According to HSE06 ΔSCF on r²SCAN+rVV10 geometries, a surface O atom (bonded to 2 Si, and to Mo of the adsorbate; 0.8 Å below the adsorbate-free surface's top heavy atom; one of 2 alike) beside reacted Mo(NMe2)4 (split into C6H18MoN3 (on O) and C2H6N (on Si)) on dried amorphous SiO2, with strained, exposed Si and 1.4 free OH per nm² (coverage 0.69 per nm²) (remark: its lab check passed, but had no case like this; one small patch, and a learned potential made the glass; the surface is metastable, as it has a lower form; other products may be lower; less sure, as electrons probably drifted into a level that the hole pulls down) has a BE(O 1s) relative to E_vac of the surface prior to adsorption (single-line experimental calibration) of 537.86 eV and an O 1s binding energy shift relative to the substrate peak of -0.30 eV. At the r²SCAN ΔSCF on r²SCAN+rVV10 geometries level, a surface O atom (bonded to H and Zr, and to Si of the adsorbate; 0.9 Å above the adsorbate-free surface's top heavy atom) beside reacted SiHCl3 (split into Cl2HSi (on O and Zr) and Cl (on Zr)) on hydroxylated monoclinic ZrO2(-111), with 4.5 bridging OH per nm² (coverage 0.75 per nm²) (remark: its lab check passed, but had no case like this; other products may be lower) shows a BE(O 1s) relative to E_vac of the surface prior to adsorption (single-line experimental calibration) of 537.27 eV, an O 1s binding energy shift relative to the substrate peak of 2.61 eV, an initial-state part of BE(O 1s) − BE(substrate O 1s) of 1.21 eV and a ΔBE_final(O 1s) vs. substrate peak of 1.40 eV. According to r²SCAN ΔSCF on r²SCAN+rVV10 geometries, a surface O atom (bonded to 3 Hf, and to Si of the adsorbate; 1.3 Å below the adsorbate-free surface's top heavy atom) beside the adsorbed product of the step O-H* + Si(nPr)(OMe)3 → O-Si(nPr)(OMe)2* + MeOH on hydroxylated (-111) surface of monoclinic HfO2 with 2.3 terminal and 2.3 bridging OH groups per nm² (coverage 0.76 × 10¹⁴ cm⁻²) (remark: its lab check passed, but had no case like this; the product may have lower forms) has a BE(O 1s) relative to E_vac of the surface prior to adsorption (single-line experimental calibration) of 535.40 eV, an O 1s binding energy shift relative to the substrate peak of 0.20 eV, an initial-state part of BE(O 1s) − BE(substrate O 1s) of -0.16 eV and a ΔBE_final(O 1s) vs. substrate peak of 0.36 eV. At the r²SCAN ΔSCF on r²SCAN+rVV10 geometries level, a surface O atom (bonded to H and 2 Al, and to Zr of the adsorbate; donating an H bond to O; 0.1 Å above the adsorbate-free surface's top heavy atom) beside intact adsorbed Zr(NMe2)4 on α-Al2O3 (0001) (hydroxylated, bridging OH: 15.3 nm⁻²) (coverage 0.73 × 10¹⁴ cm⁻²) (remark: its lab check passed, but had no case like this) shows a BE(O 1s) relative to E_vac of the surface prior to adsorption (single-line experimental calibration) of 535.71 eV, an O 1s binding energy shift relative to the substrate peak of 1.47 eV, an initial-state part of BE(O 1s) − BE(substrate O 1s) of 1.21 eV and a ΔBE_final(O 1s) vs. substrate peak of 0.26 eV. According to r²SCAN ΔSCF on r²SCAN+rVV10 geometries, a surface O atom (bonded to H and In, and to Al of the adsorbate; donating an H bond to O; 0.2 Å above the adsorbate-free surface's top heavy atom) beside reacted AlMe3 (split into C2H6Al (on O) and CH3 (on Ga)) on amorphous InGaZnO4 bearing 6.9 OH groups per square nanometer (coverage 0.86 × 10¹⁴ cm⁻²) (remark: its lab check passed, but had no case like this; one small patch, and a learned potential made the glass; the surface is metastable, as it has a lower form; other products may be lower) has a BE(O 1s) relative to E_vac of the surface prior to adsorption (single-line experimental calibration) of 536.99 eV, an O 1s binding energy shift relative to the substrate peak of 2.44 eV, an initial-state part of BE(O 1s) − BE(substrate O 1s) of 1.00 eV and a ΔBE_final(O 1s) vs. substrate peak of 1.44 eV. According to r²SCAN ΔSCF, an O atom (bonded to 3 Hf at 2.00 to 2.18 Å; 4.3 Å into the monoclinic HfO2(010) from the electrode's outer plane) in a stack of monoclinic HfO2(010) between TiN(001) electrodes with 3.7 more O per nm² (remark: atoms' shifts narrowly missed their lab check; one small model of the interface; the oxide's binding energies are probably too high) has an O 1s XPS peak position in binding energy (EF = 0, calibrated to one measured peak) of 530.57 eV. According to RPBE ΔSCF on r²SCAN+rVV10 geometries, a surface O atom (bonded to 3 Ti; 0.1 Å below the adsorbate-free surface's top heavy atom) beside reacted NH2 (turned into NH3 (with H from the slab, with no bond to the surface)) on TiN(111) slab capped by a complete O plane in place of the next N plane, with one O–H bond per three capping O atoms (coverage 1.08 × 10¹⁴ cm⁻²) (remark: its lab check passed, but had no case like this; an idealized termination; other products may be lower) has a BE(O 1s) relative to the Fermi edge with single-line experimental calibration of 529.97 eV. At the r²SCAN ΔSCF on r²SCAN+rVV10 geometries level, an O atom (bonded to C and Mo) of intact adsorbed Mo(CO)6 on (2×2) phase of fcc-site O on Ir(111) at 1/4 ML coverage (coverage 0.98 × 10¹⁴ cm⁻²) (remark: its lab check passed, but had no case like this; partly dissociated, with a bond stretched by over 18%; at best metastable, as a reacted form is lower; a bond of the surface opens) shows a BE(O 1s) relative to the Fermi edge with single-line experimental calibration of 532.65 eV.